DFT results

lithium barium silver phosphide LiBa₂AgP₂ in P6̄m2 | DFT (r2SCAN) | electron effective mass: 0.45 mₑ
tin lead oxide Sn₃PbO₈ in Pm | MS0 | electron effective mass: 0.16 mₑ
As1 N4 O4 Sb3 in P1 | mBJ | electron effective mass: 0.75 mₑ
Bi1 Sb1 Se3 in Pmn2₁, atomically thin sheet, 2 layers | rVV10 | electron effective mass: 0.18 mₑ
Cd2 Rb2 S1 Se2 in C2/m | DFT (r2SCAN) | electron effective mass: 0.24 mₑ
intermetallic ZrAuGa in F4̄3m | WC | electron effective mass: 0.35 mₑ
Ba1 H1 I1 Se1 in Cmc2₁ | DFT-PBEsol (remark: doubtful) | electron effective mass: 0.69 mₑ
Al2 As2 Ga1 Sb1 in Imm2 | DFT-PBEsol (remark: doubtful) | electron effective mass: 0.35 mₑ
Al1 Mg2 Na1 S2 Se2 in Fmm2 | DFT-PBEsol | electron effective mass: 0.24 mₑ
copper titanium telluride Cu₄TiTe₄ in I4̄2m | optB88-vdW | electron effective mass: 0.87 mₑ
SrInClBr2 in P21/m | HSE12+SOC | electron effective mass: 0.86 mₑ
BaSrZrMnO6 in F-43m | DFT-PBEsol (remark: not the ground state; doubtful) | electron effective mass: 0.69 mₑ
Cl2 N3 Se2 V1 in P1̄ | r²SCAN+D3(BJ) (remark: doubtful) | electron effective mass: 2.73 mₑ
Bi1 Sb1 Se1 Te2 in Cm, atomically thin sheet, 2 layers | r²SCAN+D3(BJ) | electron effective mass: 0.10 mₑ
Ge3 S4 Si1 in C2 | r²SCAN+D3(BJ) | electron effective mass: 0.18 mₑ
scandium vanadate in Cmcm | GAM | electron effective mass: 1.19 mₑ